First-principles data

[RPBE at r2SCAN's lattice] alpha-GaN, Li_Ga–P_N, charge -2, C3v symmetry, local vibrational mode: the highest of 7, mostly of atoms other than the defect's Li (remark: may lie within the host's longitudinal optical band): harmonic wavenumber = 755 cm-1
[r2SCAN + Kubo-Greenwood on PBEsol geometries] FeSi2 (P4/mmm, #123), randomly placed Si atoms on Fe sites, orientational average without atomic motion, starting from ferromagnetic order, defects on 19% of iron positions or 6.2 out of 100 sites in the crystal (remark: the true value may be far higher, owing to localization; the host has few or slow carriers, so it may be off severalfold; some moments ended antiparallel, which may not be the lowest order; a cell changed shape, which a film might not allow; this functional tends to overestimate metals' moments): residual resistivity of one spin channel alone (spin parallel to the starting moments) = 510 μΩ cm, residual resistivity of one spin channel alone (spin antiparallel to the starting moments) = 1000 μΩ cm
[LDA on r2SCAN+rVV10 geometries] slab model of the orthorhombic Pca21 Hf0.5Zr0.5O2 (001) surface (free-standing, 6 cation layers), polar c axis, alternate Hf and Zr layers, 1 × 2 in-plane cell, OH⁻/H⁺ passivation (2 of each, OH⁻ on the positive face, H⁺ on the negative face), 2 Dy-for-Hf substitution and 1 O vacancy per 53 Å² cell, dopants in the middle of the film (remark: not checked against measurements; includes the doped film's leaving its phase; includes a move of the O vacancy to the surface): solution energy (taking up bixbyite Dy2O3 and giving off monoclinic HfO2) = -0.316 eV per Dy
[r2SCAN on r2SCAN+rVV10 geometries] uncovered (110) face of tantalum, reacted SiH2I2 (split into SiH (on Ta), H (on Ta) and 2 × I (on Ta)), surface concentration Γ = 0.81 nm⁻² (remark: other products may be lower): work function with the adsorbate = 4.37 eV